| Crystal | Case | Theory | Remark | Absolute IR intensity A per cell (E-field perpendicular to the surface) [km/mol] |
|---|---|---|---|---|
| a-SiO2 with 4.1 surface OH sites per nm² | band of the O-C stretch of CH3 bonded to O (mixed with the Si-O stretch of O bonded to Hf and Si; the 3rd highest in wavenumber of 3 such; 2 modes per cell) at the reacting site before the step O-H* + O-Hf(OMe)3* → (O)2Hf(OMe)2* + MeOH (earlier: Hf(OMe)4 monomer binds at O-H and loses OMe as MeOH), 1.5 nm² cell | r²SCAN+rVV10 | not checked against measurements; one small patch, and a learned potential made the glass | 350 |